Calculated properties

* wz-CdSe (P6_3mc) with Br substituting on 6.25% of the Se sites, 1.1×10²¹ cm⁻³, ordered neutral dopants, r2SCAN+rVV10 lattice parameters of the pristine host, spin-orbit coupling neglected: r2SCAN meta-GGA (remark: not checked against measurements) no. of mobile electrons per dopant atom 1
* surface reaction Ir(CH2CHCH2)2* + O* ⟶ Ir(CH2CHCH2)* + CH2CH(CH2)O* on the Ir(100) slab: optB88-vdW//rev-vdW-DF2 (remark: this method puts whole depositions too far uphill) reaction energy with each species adsorbed separately 0.01 eV
* Sb-doped InP (F-43m, 3.1×10²⁰ cm⁻³, 1.56% of P sites substituted), ordered neutral dopants, r2SCAN+rVV10 lattice parameters of the pristine host, spin-orbit coupling neglected: LAK on r2SCAN geometries (remark: not checked against measurements) number of free carriers each dopant contributes to the host bands 0.00
* amorphous SiO2 with 4.1 Si-CH3 per nm², C atom (in a molecule with no bond to the surface; bonded to 3 H and Hf) of intact adsorbed Hf(MeCp)2Me(OMe), coverage 0.69 per nm²: r2SCAN+rVV10 (remark: one small patch, and a learned potential made the glass) vertical position with respect to the top non-H surface atom prior to adsorption 2.5 Å
* a Si vacancy near the interface of Al2O3 on 4H-SiC(0001), 4.0 Å into the 4H-SiC from interface 2, the C face, (000-1), of 4H-SiC against Al2O3, at a site bonded to 4 C: HISS (remark: one site in one model; the defect moves or rebonds away from this site; includes a wider rearrangement of the stack; involves a charge that breaks a bond of the interface's own; not converged with the cell's size; a broken-symmetry spin state; the same calculation in HSE06 missed its lab check) U_eff (q = -1) -1.16 eV, U_eff (q = -2) 2.03 eV
* baddeleyite-type HfO2, Si at the Hf position next to S at the O position (Si_Hf–S_O), charge +1, spin 1/2, on the O site with 4 Hf at a mean 2.20 Å, about C1 symmetry, nucleus: Hf with 6 O at 1.99 to 2.22 Å and 1 S at 2.57 Å, 2.57 Å from the atom with the most spin: DD-PBE0 on HSE06 geometries (remark: this charge is never the stable one; the isotropic part lacks core polarization) A_iso(¹⁷⁷Hf) 4.47 MHz, dipolar ¹⁷⁷Hf hyperfine coupling constant T (A∥ = a_iso + 2T) 4.30 MHz
* clean rutile GeO2(110) slab, ordered monolayer of the sulfonic acid C6H6O3S (R-SO3H → RSO3* + H*, R = phenyl, H* on a surface anion), Γ = 4.2 molecules nm⁻², 3/cell: rev-vdW-DF2 (remark: this kind of calculation missed its lab check; sensitive to the slab's thickness; not every molecule is bonded to the surface; protons moved, so the layer isn't quite the equation's product) adlayer thickness from the outermost atom of the uncoated surface to that of the adsorbates, disregarding hydrogen 5.9 Å
* Ga-Zn-O in the amorphous phase (Ga:Zn at. ratio 2:1), O atom (neighbours Ga at 1.86 Å (which has 4 O), Ga at 2.03 Å (4 O), Zn at 2.03 Å (5 O), Zn at 2.07 Å (5 O); 3.77 Å from the defect) at an O vacancy with one H 3.6 Å away (charge -1; as H on metal; the missing O was bonded to 2 Ga and 1 Zn; the metals nearest to the vacant site are Ga at 1.5 Å, Ga at 1.6 Å, Zn at 2.1 Å, Ga at 3.2 Å and Ga at 3.2 Å): r2SCAN meta-GGA (remark: not checked against measurements; a learned potential made the glass; metals trap two of the electrons; includes a lasting rearrangement of the glass; without the cell's charged background, about 0.2 eV higher per unit of positive charge; with the core hole its sign may differ) O 1s XPS binding energy shift (initial-state approximation) referenced to the mean of all O sites in the defect-free film -0.25 eV, change in the atom's initial-state O 1s binding energy on introducing the defect 0.58 eV
* 4H-SiC (space group P63mc), Ge on C's site, 4H polytype, hexagonal (h) C site, charge +1, 1 unpaired electron: PBEsol (partly with r2SCAN force constants) + T-matrix (remark: not checked against measurements; the defect's scattering is probably a little low; a charged defect's resonance can depend on the cell's size; leaves out scattering by the defect's spin or reorientation; rough, as its electronic state depends on the k-points; sensitive to a small gap between the defect's levels) lowest resonance frequency in phonon scattering from the phase shifts, including broad resonances 4.5 THz
* zinc-blende SiGe (space group F-43m), Nb on Si's site, an ordered alloy, charge -1, spin 1, about Td symmetry, nucleus: Si with 4 Ge at 2.39 to 2.40 Å, 7.87 Å from the atom with the most spin, mean of 12 alike: r2SCAN on HSE06 geometries (remark: the isotropic part lacks core polarization) ²⁹Si isotropic hf coupling (Axx + Ayy + Azz)/3 -1.10 MHz, anisotropic ²⁹Si hyperfine constant b (A∥ = a + 2b) 0.07 MHz
* lattice diffusion of Ga in fcc Rh: r2SCAN meta-GGA (remark: this method missed its lab check) Em of the substitutional Ga–Rh vacancy pair 1.64 eV
* amorphous As2Se3, one H2O molecule, at one cell's bottleneck, centred 2.07 Å from the nearest atom of the undisturbed glass, closest contact H to Se 2.15 Å, at the transition state: r2SCAN+rVV10 (remark: a learned potential made the glass; one of the path's saddles is unconfirmed, so the barrier may be too low; a lower path may be missing) highest harmonic normal-mode frequency of the gas species with the glass network fixed 3670 cm⁻¹, 2nd highest harmonic frequency of the guest (host atoms fixed) 3360 cm⁻¹, rigid-host harmonic frequency ω of guest mode 3 (in descending order of frequency) 1550 cm⁻¹, ω_harm of the guest (4th highest mode, fixed host) 580 cm⁻¹, ω_harm of the guest (5th highest mode, fixed host) 470 cm⁻¹, ω_harm of the guest (6th highest mode, fixed host) 350 cm⁻¹
* Si–N bond cleavage in Si(CH3)(OH)2-NHSiH3 (a cluster model of SiCN) by H3PO4 together with H3O⁺ in aqueous solution, explicit solvation by 3 extra waters, 1 molar etchant in preassociated form, associative channel: LC-ωPBE-D3(BJ)/SMD//B3LYP-D4 (remark: this method missed its lab check) free energy of the pre-reaction complex with respect to the isolated reactants at 25 °C 4.3 kJ/mol, ΔG_TS1 relative to the sum of the isolated reactants (Si–O bond making, T = 25 °C) 40.6 kJ/mol, Gibbs energy of the addition intermediate at 25 °C measured from the isolated reactants 9.3 kJ/mol, Gibbs free energy change from the separated reactants to the product complex at 25 °C -54.3 kJ/mol
* monoclinic Ga2O3, Li interstitial next to Li at the Ga position (Li_i–Li_Ga), charge 0, spin 1/2, on the Ga site with 4 O at a mean 1.84 Å, about C1 symmetry, nucleus: Ga with 4 O at 1.81 to 1.88 Å, 1.88 Å from the atom with the most spin: DD-PBE0 on HSE06 geometries (remark: a lower, rearranged state exists) nuclear quadrupole coupling constant (NQCC) of gallium-69 -25.2 MHz, N↑ − N↓ in the atom's Voronoi cell -0.005 electrons
* reaction HfCpCl2* → HfCpCl* + Cl* on Si-terminated HfSi(210) (axes b < c < a): harmonic transition-state theory on optB88-vdW//rev-vdW-DF2 (remark: the same calculation in rev-vdW-DF2 missed its lab check on barriers; a lower minimum than the products' lies just after the saddle) log10 of the reverse rate coefficient in s⁻¹ per surface site at 300 °C, for unit coverages of the reacting species 10.4
* TaN (space group P-6m2), (10-10) cleavage through a layer of substitutional S on N sites, WC-type, 1/4 S per primitive surface cell (2.95 per nm²), neutral, cleavage plane between layers spaced 1.70 Å, one side N-terminated, the other Ta-terminated: r2SCAN meta-GGA (remark: not checked against measurements; r2SCAN probably overstates the clean faces' magnetism) change in unrelaxed cleavage energy per S atom with respect to the pristine crystal -2.79 eV, theoretical cohesive strength for rigid-block separation 57.6 GPa, relative change in cohesive strength (peak traction) vs. the pure crystal -8.4 %